r2SCAN meta-GGA gives RbCaGaF$_6$ [No. 74] a V$_{zz}$(Rb) of 2.06 ×10²¹ V/m², an EFG asymmetry parameter η at the Rb site of 0.58, an absolute value of the nuclear quadrupole coupling constant of rubidium of 6.64 MHz, a highest nuclear quadrupole resonance frequency of rubidium of 3.50 MHz, a V$_{zz}$(Ca) of -4.85 ×10²¹ V/m² and an EFG asymmetry parameter η at the Ca site of 0.96.
r2SCAN meta-GGA gives Ba4CaCu3O9 [Pm-3n] a V$_{zz}$(Ba) of -7.99 ×10²¹ V/m², an EFG asymmetry parameter η at the Ba site of 0.00, an absolute value of the nuclear quadrupole coupling constant of barium of 45.6 MHz, a highest nuclear quadrupole resonance frequency of barium of 22.8 MHz, a V$_{zz}$(Ca) of 0.00 ×10²¹ V/m² and a V$_{zz}$(Cu) of 9.73 ×10²¹ V/m².
r2SCAN meta-GGA predicts that Y$_2$Pd$_3$Au$_3$ [No. 155] has a V$_{zz}$(Y) of -0.88 ×10²¹ V/m², an EFG asymmetry parameter η at the Y site of 0.00, a V$_{zz}$(Pd) of -8.19 ×10²¹ V/m², an EFG asymmetry parameter η at the Pd site of 0.41, an absolute value of the nuclear quadrupole coupling constant of palladium of 131 MHz and a highest nuclear quadrupole resonance frequency of palladium of 38.0 MHz.
r2SCAN meta-GGA predicts that TiTa$_2$Si$_6$ [No. 21] has a V$_{zz}$(Ti) of 1.57 ×10²¹ V/m², an EFG asymmetry parameter η at the Ti site of 0.95, an absolute value of the nuclear quadrupole coupling constant of titanium of 9.39 MHz, a highest nuclear quadrupole resonance frequency of titanium of 1.81 MHz, a V$_{zz}$(Ta) of 5.02 ×10²¹ V/m² and an EFG asymmetry parameter η at the Ta site of 0.63.
r2SCAN meta-GGA predicts that ScIrGa$_4$Al [No. 123] has a V$_{zz}$(Sc) of -0.67 ×10²¹ V/m², an EFG asymmetry parameter η at the Sc site of 0.00, an absolute value of the nuclear quadrupole coupling constant of scandium of 3.54 MHz, a highest nuclear quadrupole resonance frequency of scandium of 0.758 MHz, a V$_{zz}$(Ga) of 12.6 ×10²¹ V/m² and an EFG asymmetry parameter η at the Ga site of 0.45.
r2SCAN meta-GGA gives HfCoBC [No. 129] a V$_{zz}$(C) of -1.10 ×10²¹ V/m² and an EFG asymmetry parameter η at the C site of 0.00.
r2SCAN meta-GGA predicts that Ba2IrPtZn6 [Fm-3m] has a V$_{zz}$(Ba) of 0.00 ×10²¹ V/m², a V$_{zz}$(Ir) of 0.00 ×10²¹ V/m², a V$_{zz}$(Pt) of 0.00 ×10²¹ V/m², a V$_{zz}$(Zn) of -14.9 ×10²¹ V/m², an EFG asymmetry parameter η at the Zn site of 0.00 and an absolute value of the nuclear quadrupole coupling constant of zinc of 43.9 MHz.
r2SCAN+U predicts that In$_2$GaNpCl$_6$ [No. 146] has a V$_{zz}$(Ga) of 0.87 ×10²¹ V/m², an EFG asymmetry parameter η at the Ga site of 0.00, an absolute value of the nuclear quadrupole coupling constant of gallium of 3.58 MHz and a highest nuclear quadrupole resonance frequency of gallium of 1.79 MHz.
r2SCAN meta-GGA gives CsK$_2$NbO$_4$ [No. 121] a V$_{zz}$(O) of 0.91 ×10²¹ V/m², an EFG asymmetry parameter η at the O site of 0.32, an absolute value of the nuclear quadrupole coupling constant of oxygen of 0.563 MHz and a highest nuclear quadrupole resonance frequency of oxygen of 0.166 MHz.
r2SCAN meta-GGA gives MgRhCu [Imma] a V$_{zz}$(Mg) of 0.79 ×10²¹ V/m², an EFG asymmetry parameter η at the Mg site of 0.98, an absolute value of the nuclear quadrupole coupling constant of magnesium of 3.79 MHz, a highest nuclear quadrupole resonance frequency of magnesium of 1.00 MHz, a V$_{zz}$(Rh) of -7.09 ×10²¹ V/m² and an EFG asymmetry parameter η at the Rh site of 0.01.
r2SCAN meta-GGA gives CaLaZn$_2$Ga$_2$ [No. 164] a V$_{zz}$(Ga) of 7.40 ×10²¹ V/m², an EFG asymmetry parameter η at the Ga site of 0.00, an absolute value of the nuclear quadrupole coupling constant of gallium of 30.6 MHz and a highest nuclear quadrupole resonance frequency of gallium of 15.3 MHz.
r2SCAN meta-GGA predicts that Zr$_3$GeCN [No. 164] has a V$_{zz}$(Ge) of -20.8 ×10²¹ V/m², an EFG asymmetry parameter η at the Ge site of 0.00, an absolute value of the nuclear quadrupole coupling constant of germanium of 98.5 MHz, a highest nuclear quadrupole resonance frequency of germanium of 16.4 MHz, a V$_{zz}$(C) of 0.40 ×10²¹ V/m² and an EFG asymmetry parameter η at the C site of 0.00.
r2SCAN meta-GGA gives NiPdO [No. 123] a V$_{zz}$(Ni) of 2.18 ×10²¹ V/m², an EFG asymmetry parameter η at the Ni site of 0.19, an absolute value of the nuclear quadrupole coupling constant of nickel of 8.52 MHz, a highest nuclear quadrupole resonance frequency of nickel of 4.29 MHz, a V$_{zz}$(O) of 5.40 ×10²¹ V/m² and an EFG asymmetry parameter η at the O site of 0.11.
r2SCAN+rVV10 gives Ba$_8$Sb$_5$H [No. 82] a V$_{zz}$(H) of -0.029 ×10²¹ V/m², an EFG asymmetry parameter η at the H site of 0.00, an absolute value of the nuclear quadrupole coupling constant of hydrogen of 0.0020 MHz and a highest nuclear quadrupole resonance frequency of hydrogen of 0.0015 MHz.
r2SCAN+rVV10 predicts that C12H8F2N2 [P21/c] has a V$_{zz}$(N) of -10.6 ×10²¹ V/m², an EFG asymmetry parameter η at the N site of 0.31, an absolute value of the nuclear quadrupole coupling constant of nitrogen of 5.24 MHz, a highest nuclear quadrupole resonance frequency of nitrogen of 4.34 MHz, a V$_{zz}$(F) of 26.9 ×10²¹ V/m² and an EFG asymmetry parameter η at the F site of 0.20.
r2SCAN meta-GGA predicts that ScCrRh$_6$ [No. 123] has a V$_{zz}$(Sc) of 0.12 ×10²¹ V/m², an EFG asymmetry parameter η at the Sc site of 0.00, an absolute value of the nuclear quadrupole coupling constant of scandium of 0.656 MHz, a highest nuclear quadrupole resonance frequency of scandium of 0.141 MHz, a V$_{zz}$(Cr) of 0.69 ×10²¹ V/m² and an EFG asymmetry parameter η at the Cr site of 0.00.